L21 AlFe2Nb(110) (4.2 Å thick) was studied in r²SCAN (remark: doubtful), where its vacuum work function equals 4.5 eV.
CoMoTa2(110) in No. 225 (6.7 Å thick) was studied in PBE, where its surface energy equals 2.6 J/m2.